First-principles data

Compound; Space group; System; Theory; Remark; Isotropic ¹¹⁹Sn hyperfine coupling a [MHz]; Axial ¹¹⁹Sn hyperfine coupling b (A∥ = a + 2b) [MHz]
rutile SnO2; P42/mnm; Cr on Sn's site, charge +1, spin 1/2, about D2h symmetry, nucleus: Sn with 6 O at 2.05 to 2.14 Å, 3.72 Å from the atom with the most spin, mean of 4 alike; r2SCAN on HSE06 geometries; "the ground state is unsure; the isotropic part lacks core polarization"; -77.1; -3.30
wurtzite gallium nitride; -; Cd-Sn pair (Cd_Ga–Sn_Ga), charge +1, spin 1/2, about Cs symmetry, nucleus: Sn with 4 N at 2.02 to 2.05 Å, part of the defect, 5.2 Å from the atom with the most spin; HSE06; the isotropic part lacks core polarization; 34.4; -3.67
monoclinic hafnium oxide; P21/c, #14; Sn-Sn pair (Sn_Hf–Sn_Hf), charge -1, spin 1/2, about C1 symmetry, nucleus: Sn with 6 O at 2.03 to 2.21 Å, part of the defect, 4.0 Å from the atom with the most spin; r2SCAN on HSE06 geometries; "this charge is never the stable one; the isotropic part lacks core polarization"; -966; -7.08